First-principles data

KSeTl in No. 156
functional: DD-r2SCANH with spin-orbit coupling
calculated bandgap: 2.3 eV

AgB₂CuS₄ in No. 82
functional: HSE
calculated bandgap: 2.9 eV

Be₃MgSe₄ in No. 31
functional: G0W0 with spin-orbit coupling
calculated bandgap: 4.9 eV

Cd₃O₆Te in No. 148
functional: HSE
calculated bandgap: 2.5 eV